Formula, Space group, Method, ΔEf [eV atom⁻¹], observed
γ-Ca2SiO4, #62, DFT-r2SCAN, -3.33, "formation enthalpy -539 kcal/mol (γ, single crystal, 298 K)"